r²SCAN with independent particles and HSE06's gap, at long wavelengths predicts that smirnite (Bi2O2(TeO3)) (gap: HSE06, wavelength: 589, thickness: 500) has a n(0) (IPA) of 2.207 and a long-wavelength birefringence in the independent-particle approximation of 0.051. Measurements on it find a refractive index of 2.46 (smirnite, at 589 nm, greatest principal value).
r²SCAN with independent particles and r²SCANh's gap, at long wavelengths predicts that tetragonal Ga2 Si1 Te1 in I-42d (gap: own, wavelength: 589, thickness: 500) has a n(0) (IPA) of 3.346 and a long-wavelength birefringence in the independent-particle approximation of 0.033.
r²SCAN+rVV10 with independent particles and HSE06's gap, at long wavelengths gives monoclinic Cu2 Ga2 S3 Te1 in C2 (gap: HSE06, wavelength: 589, thickness: 500) a n(0) (IPA) of 2.76 and a long-wavelength birefringence in the independent-particle approximation of 0.012.
r²SCAN+U with independent particles and r²SCAN+U's gap, at long wavelengths gives Fe9O10 in P-1 (gap: own, wavelength: 633, thickness: 200) a n(0) (IPA) of 2.40 and a long-wavelength birefringence in the independent-particle approximation of 0.241.
r²SCAN with independent particles and r²SCANh's gap, at long wavelengths predicts that Ruddlesden–Popper Ba3Sn2O7 (gap: own, wavelength: 589, thickness: 500) has a n(0) (IPA) of 1.97 and a long-wavelength birefringence in the independent-particle approximation of 0.022.
r²SCAN with independent particles and r²SCAN0's gap, at long wavelengths gives orthorhombic Au1 F5 Zn2 in Cmcm (gap: own, wavelength: 589, thickness: 500) a n(0) (IPA) of 1.63 and a long-wavelength birefringence in the independent-particle approximation of 0.007.
r²SCAN+U with independent particles and HSE06's gap, at long wavelengths predicts that rhombohedral In1 Nb1 Ni2 O6 in R3 (gap: HSE06, wavelength: 589, thickness: 500) has a n(0) (IPA) of 2.154 and a long-wavelength birefringence in the independent-particle approximation of 0.060.
r²SCAN with independent particles and r²SCANh's gap, at long wavelengths predicts that tetragonal B1 Li1 Mg1 N2 in I-4m2 (gap: own, wavelength: 589, thickness: 500) has a n(0) (IPA) of 1.744 and a long-wavelength birefringence in the independent-particle approximation of 0.245.
r²SCAN with independent particles and HSE06's gap, at long wavelengths gives orthorhombic Ag2 S2 Se1 Sn1 in Cmc2_1 (gap: HSE06, wavelength: 589, thickness: 500) a n(0) (IPA) of 2.761 and a long-wavelength birefringence in the independent-particle approximation of 0.150.
r²SCAN+U with independent particles and r²SCAN+U's gap, at long wavelengths gives monoclinic Cr1 Fe1 O6 Y2 in P2_1/c (gap: own, wavelength: 589, thickness: 500) a n(0) (IPA) of 2.28 and a long-wavelength birefringence in the independent-particle approximation of 0.058.
r²SCAN with independent particles and r²SCANh's gap, at long wavelengths predicts that trigonal Ba3 O9 Ti1 W1 Zn1 in P3m1 (gap: own, wavelength: 589, thickness: 500) has a n(0) (IPA) of 2.168 and a long-wavelength birefringence in the independent-particle approximation of 0.034.
r²SCAN+rVV10 with independent particles and HSE06's gap, at long wavelengths gives scheelite-type HfGeO4 (gap: HSE06, wavelength: 589, thickness: 500) a n(0) (IPA) of 2.00 and a long-wavelength birefringence in the independent-particle approximation of 0.047.
r²SCAN with independent particles and G0W0's gap, at long wavelengths gives cubic Al5 O12 Sc3 in Ia-3d (gap: G0W0, wavelength: 193, thickness: 500) a n(0) (IPA) of 1.785 and a long-wavelength birefringence in the independent-particle approximation of 0.000.
r²SCAN+rVV10 with independent particles and HSE06's gap, at long wavelengths predicts that monoclinic As3 P1 Sn2 Zn2 in C2 (gap: HSE06, wavelength: 589, thickness: 500) has a n(0) (IPA) of 3.42 and a long-wavelength birefringence in the independent-particle approximation of 0.062.
r²SCAN with independent particles and G0W0's gap, at long wavelengths gives orthorhombic Hf1 O2 in Pca2_1 (gap: G0W0, wavelength: 532, thickness: 500) a n(0) (IPA) of 2.06 and a long-wavelength birefringence in the independent-particle approximation of 0.046. Experimentally, Hf1 O2 (phase not stated) has a refractive index of 2.08 (at 600 nm, 298 K).
r²SCAN with independent particles and HSE06's gap, at long wavelengths gives gamma-Ag2WO4 in Fd-3m (gap: HSE06, wavelength: 589, thickness: 500) a n(0) (IPA) of 2.03 and a long-wavelength birefringence in the independent-particle approximation of 0.000.